Computed values

Calculations on Al randomly substituted for Ti in Ti (P6₃/mmc, hexagonal) (N_defects/N_sites = 12.0/100) with DFT-PBEsol yield an electronic density of states at the Fermi energy, N(E_F) of 0.96 states/(eV atom).
Calculations on MoF₆-adsorbed hydroxylated anatase TiO₂ (001) surface, 4.7 terminal OH groups/nm² (0.78 intact molecules per nm²) with RPBE-D3//r2SCAN+rVV10 (remark: not checked against measurements; the real surface's reconstruction is left out; at best metastable, as a reacted form is lower in r2SCAN+rVV10) yield an E_ads (negative for stable adsorption) of -0.44 eV.
With DFT-PBEsol, we obtain for γ2′-AuCd (remark: not checked against measurements) an electron-phonon interaction constant lambda of 0.376, an electron–phonon transport coupling parameter λ_tr for current along a of 0.374, a transport e-ph coupling strength in the b direction, λ_tr,b of 0.447, a transport EPC constant λ_tr (c axis) of 0.394 and an ω_log of 7.06 meV.
Calculations on an O atom (neighbours Zn at 1.96 Å (which has 2 O), Zn at 1.97 Å (4 O), In at 2.16 Å (6 O), In at 2.23 Å (5 O); 3.18 Å from the defect) at interstitial H (charge -1; as H on metal; nearest metals Zn at 1.6 Å, Ga at 2.4 Å, Ga at 2.6 Å, Zn at 3.3 Å and Zn at 3.4 Å) in amorphous InGaZnO4 (cooled at 270 K/ps) with r2SCAN ΔSCF (remark: not checked against measurements; a learned potential made the glass; usually not the lowest form at this charge; includes a lasting rearrangement of the glass; without the cell's charged background, about 0.2 eV higher per unit of positive charge) yield an O 1s core-level shift (CLS) from the mean O binding energy in the pristine film of 0.13 eV.
With DFT-r2SCAN, we obtain for wurtzite AlN alloyed with Fe at 4.17% of the cation sites (relaxed lattice parameters and positions (zero stress), one Al₄₆Fe₂N₄₈ SQS, no configurational averaging) (remark: the same calculation in r2SCAN+rVV10 missed its lab check) an electromechanical coupling coefficient k_t² of 6.0 %.
With HSE06 on r2SCAN geometries, we obtain for a Zn atom (neighbours O at 1.87, 1.96, 2.02 and 2.05 Å; nearest metal Zn at 2.76 Å; 4.53 Å from the defect) at an O vacancy (charge +1; the missing O was bonded to 1 Ga and 3 Zn; nearest metals Zn at 1.6 Å, Zn at 1.9 Å, Zn at 2.2 Å, Ga at 3.2 Å and Zn at 3.2 Å) in amorphous Ga-Zn oxide (Ga:Zn = 1:2) (remark: a learned potential made the glass; this form is never the stable one in HSE06) a N_s↑ − N_s↓ in the atom's PAW sphere of 0.004 electrons, an atomic p spin population (PAW sphere) of 0.003 electrons and an on-site d spin population (PAW sphere) of 0.001 electrons.
With r2SCAN+rVV10, we obtain for EtOH adsorbed on bare Rh(111) (coverage 1.01 per nm², intact) (remark: this method missed its lab check) an E_ads (negative for stable adsorption) of -0.94 eV.
Calculations on the cleavage of the Hf–O bond by H₂SO₄ in water for the Hf(OH)₃-OHf(OH)₃ cluster model of HfO₂ (with 3 extra waters treated explicitly, 1 mol L⁻¹ preassembled etchant, metal first coordinates the incoming group) with B3LYP-D4/C-PCM (remark: this method missed its lab check; the metal has fewer neighbors than in many solids, so may react far more easily than its film; the metal may hold too few waters; ωB97M-V's barriers on metals are below measured ones; forms with a further bridge, which can be much lower, were left out) yield a Gibbs free energy rise ΔG (25 °C, between the two barrier-defining points of ωB97M-V) of 46.4 kJ/mol.